hybrid DFT (HSE06) gives a β-ZnMoO4(001) slab (slab thickness = 7.3 Å) a computed electronic band gap of 3.85 eV. When bulk ZnMoO4 (wolframite, P2/c) is measured, the band gap is 3.22 eV.
DFT (r2SCAN) gives InBi (F-43m) a computed electronic band gap of 0.00 eV.
hybrid DFT (HSE06) predicts that a slab cut parallel to the (010) plane of Ir2MnTe6 (ca. 8 Å thick, in the ordered crystal's own setting, outermost Ir sites occupied by Rh) has a computed electronic band gap of 0.00 eV.
DFT (LDA) gives Ca2MoO5 (No. 107) a computed electronic band gap of 3.16 eV.
hybrid DFT (HSE06) gives Ta3C2N (Ama2) a computed electronic band gap of 0.00 eV.
PBEsol+DMFT predicts that the (11-20) surface of NaFeH3 (P63/mmc) (10.0 Å film) has a computed electronic band gap of 0.00 eV.
DFT (PBEsol) gives an In3Ga2PAs4(010) slab (No. 8) (slab thickness = 6.2 Å) a computed electronic band gap of 0.34 eV.
hybrid DFT (HSE06) gives a CuZn2Al(100) slab (No. 139) (slab thickness = 5.6 Å) a computed electronic band gap of 0.00 eV.
DFT (PBEsol) predicts that a Cs2PtF6(110) slab (No. 225) (slab thickness = 9.5 Å) has a computed electronic band gap of 2.44 eV.
optB88-vdW predicts that a CaIn2SnBi2(010) slab (No. 26) (slab thickness = 10.7 Å) has a computed electronic band gap of 0.00 eV.
vdW-DF3-opt2 gives Na2Li4W3O12 (No. 2) a computed electronic band gap of 4.91 eV.
hybrid DFT (HSE06) predicts that Ba2AuAs (No. 71) has a computed electronic band gap of 0.94 eV.